crystal, case, theory, remark, "Ta 4f7/2 BE (vs. E_vac of the adsorbate-free surface, one-point calibration to experiment) [eV]"
amorphous Ta2O5 with a surface OH density of 4.7 nm⁻², "surface Ta atom (bonded to 5 O, and to O of the adsorbate; 1.9 Å below the adsorbate-free surface's top heavy atom) beside intact adsorbed EtOH, 0.79 nm⁻² coverage", HSE06 ΔSCF on r2SCAN+rVV10 geometries, "its lab check passed, but had no case like this; one small patch, and a learned potential made the glass; the surface is metastable, as it has a lower form; its calibration, in a metal, may not carry over; less sure for a transition metal in a compound", 31.55